tetragonal TlNi2S2 (I4/mmm) by r2SCAN → ε1 at 633 nm 5.7, imaginary part of the dielectric function at 633 nm 8.2
Mg2AuBi (P4/mmm) by r2SCAN → ε1 at 633 nm -21, imaginary part of the dielectric function at 633 nm 11
monoclinic Zr2Ir2Ge (C2/c) by r2SCAN → ε1 at 633 nm 4.3, imaginary part of the dielectric function at 633 nm 22
orthorhombic BaRu2Si2 (Fddd) by r2SCAN → ε1 at 633 nm 8.0, imaginary part of the dielectric function at 633 nm 14
orthorhombic PrNiC2 (Amm2) by r2SCAN → ε1 at 633 nm 4.9, imaginary part of the dielectric function at 633 nm 12
tetragonal Ni4CBi2 (I4/mmm) by r2SCAN → ε1 at 633 nm 0.84, imaginary part of the dielectric function at 633 nm 26
tetragonal AgMg2GeTe4 (I-42m) by r2SCAN+rVV10 → ε1 at 633 nm 8.1, imaginary part of the dielectric function at 633 nm 4.6
orthorhombic CaNiPd (Imma) by r2SCAN → ε1 at 633 nm -6.5, imaginary part of the dielectric function at 633 nm 17